DFT results

According to r2SCAN meta-GGA, InTaO4 (space group Pnc2) has a shear modulus G of 72.1 GPa, a modulus of elasticity of 191 GPa, a Poisson's ratio of 0.32, a density ρ of 8.23 g/cm3, a bulk modulus B of 181 GPa and an elastic anisotropy index Aᵁ of 0.29. As measured, InTaO4 (wolframite, P2/c) has a bulk modulus of 179 GPa.

According to r2SCAN meta-GGA, MnP₂RuSr (space group No. 119) has a shear modulus G of 42.1 GPa, a modulus of elasticity of 107 GPa, a Poisson's ratio of 0.28, a density ρ of 5.54 g/cm3, a bulk modulus B of 77.0 GPa and an elastic anisotropy index Aᵁ of 0.74.

According to r²SCAN+rVV10, AgBi2S4 (space group Fd-3m) has a shear modulus G of 12.5 GPa, a modulus of elasticity of 35.1 GPa, a Poisson's ratio of 0.41, a density ρ of 6.09 g/cm3, a bulk modulus B of 63.9 GPa and an elastic anisotropy index Aᵁ of 1.6.

At the r2SCAN meta-GGA level, Sr2VO3(PO4) (space group Cm) shows a shear modulus G of 22.4 GPa, a modulus of elasticity of 60.9 GPa, a Poisson's ratio of 0.36, a density ρ of 3.58 g/cm3, a bulk modulus B of 68.8 GPa and an elastic anisotropy index Aᵁ of 10.

At the r2SCAN meta-GGA level, Zr3Ir2PdZn2Al (space group Amm2) shows a shear modulus G of 45.1 GPa, a modulus of elasticity of 123 GPa, a Poisson's ratio of 0.37, a density ρ of 9.92 g/cm3, a bulk modulus B of 156 GPa and an elastic anisotropy index Aᵁ of 3.4.

At the r2SCAN meta-GGA level, Ca₅P₄ (space group No. 64) shows a shear modulus G of 34.6 GPa, a modulus of elasticity of 86.0 GPa, a Poisson's ratio of 0.24, a density ρ of 2.56 g/cm3, a bulk modulus B of 55.4 GPa and an elastic anisotropy index Aᵁ of 0.41.

At the r²SCAN+U level, As₃Co₃H₂NaO₁₂ (space group No. 15) shows a shear modulus G of 42.2 GPa, a modulus of elasticity of 112 GPa, a Poisson's ratio of 0.33, a density ρ of 4.41 g/cm3, a bulk modulus B of 106 GPa and an elastic anisotropy index Aᵁ of 0.40.

According to r2SCAN meta-GGA, Y4BSeS2 (space group I-4m2) has a shear modulus G of 61.7 GPa, a modulus of elasticity of 150 GPa, a Poisson's ratio of 0.21, a density ρ of 4.89 g/cm3, a bulk modulus B of 87.2 GPa and an elastic anisotropy index Aᵁ of 0.53.

According to r²SCAN+U, V3O5 (space group P2/c) has a shear modulus G of 94.0 GPa, a modulus of elasticity of 245 GPa, a Poisson's ratio of 0.31, a density ρ of 4.69 g/cm3, a bulk modulus B of 210 GPa and an elastic anisotropy index Aᵁ of 0.23. In the lab, it shows a density of 4.73 g/cm³ and a bulk modulus of 269 GPa (single crystal, isothermal, linear PV fit, diamond anvil cell XRD).

According to r²SCAN+rVV10, Se₄Sr₃Y (space group No. 65) has a shear modulus G of 35.8 GPa, a modulus of elasticity of 88.3 GPa, a Poisson's ratio of 0.24, a density ρ of 4.92 g/cm3, a bulk modulus B of 55.6 GPa and an elastic anisotropy index Aᵁ of 1.0.

According to r²SCAN+U, NiSb2O6 (space group P42/mnm) has a shear modulus G of 103 GPa, a modulus of elasticity of 263 GPa, a Poisson's ratio of 0.28, a density ρ of 6.58 g/cm3, a bulk modulus B of 199 GPa and an elastic anisotropy index Aᵁ of 1.3.

At the r2SCAN meta-GGA level, In₂NiSr (space group No. 63) shows a shear modulus G of 20.2 GPa, a modulus of elasticity of 54.0 GPa, a Poisson's ratio of 0.34, a density ρ of 6.29 g/cm3, a bulk modulus B of 54.7 GPa and an elastic anisotropy index Aᵁ of 1.3.